At the transition-state theory on r2SCAN+rVV10 (no better than guessing on published processes) level, the initial uptake of trichloro(cyclopentadienyl)hafnium with no inhibitor on clean Cu(111) versus β-Si3N4(0001) with surface densities of 6.0 nm⁻² OH and 6.0 nm⁻² NH (p_precursor = 10 Pa) (remark: this method missed its lab check on sticking probabilities; first steps on ideal surfaces, not a film's selectivity; the limits are for a further step that takes 1 s or no time; the slab has a lower form; this approach missed its lab check on selectivity) shows a lower limit of log10 of the uptake rate on Cu(111) over that on hydroxylated Si3N4 (150 °C) of 1.7, a lower limit of log10 of the uptake rate on Cu(111) over that on hydroxylated Si3N4 (250 °C) of -0.9, a lower limit of log10 of the uptake rate on Cu(111) over that on hydroxylated Si3N4 (350 °C) of -2.7, a upper limit of log10 of the uptake rate on Cu(111) over that on hydroxylated Si3N4 (150 °C) of 4.6, a upper limit of log10 of the uptake rate on Cu(111) over that on hydroxylated Si3N4 (250 °C) of 4.8 and a upper limit of log10 of the uptake rate on Cu(111) over that on hydroxylated Si3N4 (350 °C) of 4.9.